F in an interstitial site at the interface between NiSi₂(001) and the Si(001) substrate, 1.69 x 10^14 cm^-2 by HSE06 hybrid DFT (remark: another sort of site lies lower; an idealized interface; the same calculation in r2SCAN failed its lab check) => interstitial energy in the silicon interior with respect to the main interface site 1.12 eV, energy at an interstitial site in the interface with respect to the main interfacial site 0.00 eV, relative energy of an interstitial in the bulk of NiSi₂ (main interface site as zero) 2.26 eV
P_Si at the NiSi(100)/Si(111) interface, 1.3 x 10^14 cm^-2 by HSE06 hybrid DFT (remark: the contact is strongly strained; an idealized interface; the same calculation in r2SCAN failed its lab check) => energy on the substitutional site in the interior of Si relative to the main interface site 0.81 eV, energy for Si-site substitution in the third atomic layer of Si with respect to the main interfacial site 0.29 eV, relative energy when substituting for Si in the first Si atomic layer (main interface site = 0) 0.00 eV, E_rel (Si site, NiSi interior, main interface site = 0) 0.56 eV